Simulation summary

formula  symmetry  functional  DOS within ~0.4 eV of E$_{F}$ [states/eV per atom]
monoclinic Mg$_{2}$ZrRh  C2/m  r²SCAN+rVV10  0.512